Computed values

We ran r2SCAN ΔSCF on r2SCAN+rVV10 geometries on a Br atom (bonded to 2 Hf of the surface) of reacted SiBr4 (split into Br3Si (on Hf and O) and Br (on Hf)) on bare monoclinic HfO2(-111) (coverage 0.76 per nm²) (remark: not checked against measurements; other products may be lower) and found that its core-level Br 3d5/2 binding-energy shift (relative to Br bonded to Si in gaseous SiBr4) is -2.99 eV, its initial-state part of the Br 3d5/2 shift (relative to Br bonded to Si in gaseous SiBr4) is -1.63 eV and its final-state (screening) part of the Br 3d5/2 shift (relative to Br bonded to Si in gaseous SiBr4) is -1.36 eV.

We ran ωB97M-V//r2SCAN+rVV10 on the reaction O-Ni(C5H5)* + HCOOH → O-Ni(O2CH)* + CpH (co-reactant's ligand exchange; following O-H* + NiCp2 → O-Ni(C5H5)* + CpH; the grafted Ni is bonded to one O of the surface) on silanol-terminated SiO2(101) in the α-cristobalite structure, α_OH = 4.9 OH/nm² (single silanols only) (1.63 nm² surface cell) (remark: r2SCAN+rVV10 missed its lab check on barriers; a barrierless path may exist; a higher saddle may lie on the way; a spin crossing wasn't calculated; the path ends above the lowest product, and the step's own rise may be far lower) and found that its overall barrier (largest rise from any state to a later one, desorption included) is 1.56 eV.